Ba2SrIn2As4 (space group C2/m)
functional: r2SCAN+SOC
remark: The undoped crystal's own electrons and holes change the coefficient by 10 μV/K or more up to 10¹⁸ per cm³ at 600 K and up to 10¹⁹ at 900 K, and the second set's often at heavier doping and lower temperature too. Those values, of which some even have their sign reversed, hang on the gap, and on giving electrons and holes the same relaxation time. r2SCAN usually makes a gap too narrow. HSE06 gives these bands a gap of 0.73 eV
undoped Seebeck coefficient (third, 300 K): 86 μV/K
undoped Seebeck coefficient (third, 600 K): 64 μV/K
undoped Seebeck coefficient (third, 900 K): 46 μV/K

tetragonal Ag2CdSnSe4 (space group I-42m)
functional: HSE06+SOC
undoped Seebeck coefficient (600 K): -413 μV/K
undoped Seebeck coefficient (900 K): -269 μV/K

monoclinic HfZr2Ni3PdAs4 (space group Pm)
functional: HSE06+SOC
undoped Seebeck coefficient (best conducting, 300 K): 24 μV/K
undoped Seebeck coefficient (best conducting, 600 K): 34 μV/K
undoped Seebeck coefficient (best conducting, 900 K): 38 μV/K
undoped Seebeck coefficient (second, 300 K): -11 μV/K
undoped Seebeck coefficient (second, 600 K): -23 μV/K
undoped Seebeck coefficient (second, 900 K): -34 μV/K

orthorhombic TiRhAs (space group Pnma)
functional: r2SCAN+SOC
remark: The undoped crystal's own electrons and holes change the coefficient by 10 μV/K or more up to 10²¹ per cm³ at 300 K, up to 10²¹ at 600 K and up to 10²¹ at 900 K, and the second set's often at heavier doping and lower temperature too. Those values hang on the overlap, and on giving electrons and holes the same relaxation time. r2SCAN can close a real gap. HSE06 gives these bands no gap
undoped Seebeck coefficient (a, 300 K): 8 μV/K
undoped Seebeck coefficient (a, 600 K): 9 μV/K
undoped Seebeck coefficient (a, 900 K): 15 μV/K
undoped Seebeck coefficient (b, 300 K): 34 μV/K
undoped Seebeck coefficient (b, 600 K): 22 μV/K
undoped Seebeck coefficient (b, 900 K): 18 μV/K

orthorhombic Ag5PTe2S4 (space group Amm2)
functional: HSE06+SOC
undoped Seebeck coefficient (300 K): -52 μV/K
undoped Seebeck coefficient (600 K): -36 μV/K
undoped Seebeck coefficient (900 K): -30 μV/K

monoclinic ordered MgHf0.5Ti0.5N2 (space group P2/m)
functional: HSE06+SOC
undoped Seebeck coefficient (best conducting, 900 K): -232 μV/K
undoped Seebeck coefficient (second, 900 K): -114 μV/K
undoped Seebeck coefficient (third, 900 K): -370 μV/K

TlCu3Se2 (space group C2/m)
functional: HSE06+SOC
undoped Seebeck coefficient (300 K): -142 μV/K
undoped Seebeck coefficient (600 K): -135 μV/K
undoped Seebeck coefficient (900 K): -136 μV/K

Sn3As2Te2S4 (space group R-3m)
functional: HSE06+SOC
undoped Seebeck coefficient (300 K): 43 μV/K
undoped Seebeck coefficient (600 K): 50 μV/K
undoped Seebeck coefficient (900 K): 31 μV/K

rhombohedral AlSiP (space group R3m)
functional: HSE06+SOC
undoped Seebeck coefficient (900 K): -339 μV/K

CaLaCuSe2S (space group Cmcm)
functional: r2SCAN+SOC
undoped Seebeck coefficient (a, 900 K): -510 μV/K
undoped Seebeck coefficient (b, 900 K): -242 μV/K
undoped Seebeck coefficient (c, 900 K): -451 μV/K

rhombohedral ordered CdTe0.25Se0.75 (space group R3m)
functional: r2SCAN+SOC
remark: The undoped crystal's own electrons and holes change the coefficient by 10 μV/K or more up to 10¹⁹ per cm³ at 600 K and up to 10¹⁹ at 900 K, and the second set's often at heavier doping and lower temperature too. Those values, of which some even have their sign reversed, hang on the gap, and on giving electrons and holes the same relaxation time. r2SCAN usually makes a gap too narrow. HSE06 gives these bands a gap of 0.63 eV
undoped Seebeck coefficient (a, 300 K): -163 μV/K
undoped Seebeck coefficient (a, 600 K): -100 μV/K
undoped Seebeck coefficient (a, 900 K): -85 μV/K
undoped Seebeck coefficient (c, 300 K): -529 μV/K
undoped Seebeck coefficient (c, 600 K): -325 μV/K
undoped Seebeck coefficient (c, 900 K): -265 μV/K

monoclinic ordered MgSiAs0.5P1.5 (space group C2)
functional: r2SCAN+SOC
undoped Seebeck coefficient (best conducting, 900 K): -379 μV/K
undoped Seebeck coefficient (second, 900 K): -457 μV/K
undoped Seebeck coefficient (third, 900 K): -469 μV/K